Simulation summary

monoclinic Cs2 Sc2 Se6 U1 (C2/m, monoclinic) | r²SCAN+rVV10 | energy above hull 0.0 meV/atom | cohesive energy 4.73 eV/atom | density 5.01 g/cm³ | formation energy with spin-orbit coupling -1.799 eV/atom
rhombohedral HgMnTe$_2$ (R3m) | r²SCAN+rVV10 | interband ε2 (3 eV) 10 | interband ε2 (5 eV) 7.2
Nb2Co2Zn (Immm) | DFT (r2SCAN) | volume 14.0 Å³ per atom
HfMn6Sn6 (P6/mmm) | DFT (r2SCAN) | states at the Fermi level 0.77 per eV per atom
orthorhombic WNi$_2$Si$_3$ (Pmc2$_1$) | DFT (r2SCAN) | electrons per atom (filled shells, W 5d) 5.4 | band centre from the Fermi level (filled shells, W 5d) -3.05 eV | electrons per atom (filled shells, Ni 3d) 8.9 | band centre from the Fermi level (filled shells, Ni 3d) -2.78 eV | electrons per atom (filled shells, Si 3p) 2.8 | band centre from the Fermi level (filled shells, Si 3p) -4.36 eV
triclinic Cs$_2$SnTe$_3$ (P$\bar{1}$) | r²SCAN+rVV10 | volume 46.6 Å³ per atom
orthorhombic GeTe$_3$ (Pmm2) | r²SCAN+rVV10 | colour CIELAB (L*) 87 | colour CIELAB (a*) -4 | colour CIELAB (b*) -6 | colour CIELAB (C*) 7
monoclinic HgCN$_2$ (P2$_1$/c) | r²SCAN+rVV10 | nearest neighbours (C–N) 1.19 Å | nearest neighbours (Hg–N) 2.08 Å
monoclinic Cs$_2$WO$_4$ (C2/m) | DFT (r2SCAN) | distance to the next valence band 0.00 eV
tetragonal CaGa$_5$ (I4/mmm) | DFT (r2SCAN) | volume 19.9 Å³ per atom
hexagonal MnFeAs (P$\bar{6}$2m) | DFT (r2SCAN) | absorption of a small sphere in water (400 to 700 nm) 16 μm²/μm³ | absorption of a small sphere in water (700 to 1350 nm) 5.7 μm²/μm³
hexagonal Ti$_3$Se$_4$ (P6$_3$/m) | DFT (r2SCAN) | mean Bader charge (Ti) 1.51 e | mean Bader charge (Se) -1.13 e
orthorhombic CaFe$_2$PN (Cmcm) | DFT (r2SCAN) | field gradient Vzz (Ca) 2.69 ×10²¹ V/m² | field gradient's asymmetry (Ca) 0.21 | quadrupole coupling size (Ca) 2.65 MHz | highest NQR line (Ca) 0.565 MHz | field gradient Vzz (Fe) -2.25 ×10²¹ V/m² | field gradient's asymmetry (Fe) 0.69
cubic MgZrMn$_4$ (F$\bar{4}$3m) | DFT (r2SCAN) | interband ε2 (3 eV) 13 | interband ε2 (5 eV) 6.8
orthorhombic Ca$_{11}$SnSb$_9$ (Iba2) | r²SCAN+rVV10 | field gradient Vzz (Sn) 7.14 ×10²¹ V/m² | field gradient's asymmetry (Sn) 0.55
trigonal TlU(PO$_4$)$_2$ (P$\bar{3}$m1) | r²SCAN+U | distance to the next valence band of its spin 0.12 eV | distance to the valence top of the other spin 0.17 eV